Simulation summary

Task: estimate the r2SCAN on HSE06 geometries result for a defect pair of Pt at a substitutional site and B at a substitutional site in diamond cubic Si (charge 0, spin 1/2, about C3v symmetry, nucleus: Pt with 1 B at 2.16 Å and 3 Si at 2.38 Å, part of the defect, 2.16 Å from the atom with the most spin) (remark: transition-metal guests' couplings missed their lab check; in a test radical the isotropic part was over 25% off the all-electron value).
Answer: A_iso(¹⁹⁵Pt) 1152 MHz and anisotropic ¹⁹⁵Pt hyperfine coupling constant b (A∥ = a + 2b) 241 MHz

Q: What does HSE06 hybrid DFT give for Pt at an interstitial site in beta-Si3N4 (P6_3/m, #176) (charge -1, spin 1/2, about C3h symmetry, nucleus: Pt with 9 N at 2.55 to 2.93 Å and 3 Si at 2.58 Å, part of the defect and with the most spin) (remark: transition-metal guests' couplings missed their lab check; this charge is never the stable one; much of the isotropic part may be the PAW potential's error; the orbital term is left out, and may be large)?
A: The A_iso(¹⁹⁵Pt) is 26389 MHz.